Calculations on the reaction N-AlCl2* + NH3 + NH3 → N-AlCl(NH2)* + NH3·HCl (co-reactant's ligand exchange; following N-H* + AlCl3 → N-AlCl2* + HCl; the grafted Al is bonded to one N and two NH2 of the surface) on β-Si₃N₄(0001) bearing 6.0 NH₂ groups and 6.0 NH groups per nm² (1.50 nm² supercell) with r2SCAN+rVV10 (remark: not checked against measurements) yield a co-adsorption energy of both molecules before reaction (negative if bound) of -0.80 eV. Calculations on the etch step (*O)2SiF2 + HF(g) + H2O(g) → (*O)SiF3 + *OH + H2O(g) (HF breaking the Si-O back bond, with H2O as the proton's relay) on α-quartz SiO₂(0001) with a surface F density of 9.7 nm⁻² (cell area 1.44 nm²) with r2SCAN+rVV10 (remark: not checked against measurements) yield a co-adsorption energy of both molecules before reaction (negative if bound) of -0.87 eV, a reaction energy (from the separated reactants to the separated products, at the best site found) of -0.44 eV and a reaction energy (from the separated reactants to the adsorbed products, before desorption) of -0.72 eV. With RPBE//r2SCAN+rVV10, we obtain for the etch step (*Ge)2(*GeH)Ge(OH) + HF(g) + HF(g) → (*Ge)2(*GeH)GeF + HF(g) + H2O(g) (HF replacing OH, with a second HF as the proton's relay) on Ge(100)-(2×1), with one OH and one H on each dimer, and every OH on the same side of the row (at the Ge that starts bonded to O at 1.80, Ge at 2.44, Ge at 2.45 and Ge at 2.52 Å, whose 1.80 Å bond breaks, 1.28 nm² cell) (remark: not checked against measurements) a co-adsorption energy of both molecules before reaction (negative if bound) of -0.94 eV, a reaction energy (from the separated reactants to the separated products) of -0.35 eV, a reaction energy (from the separated reactants to the adsorbed products, before desorption) of -0.68 eV and a desorption energy of both gaseous products of 0.33 eV.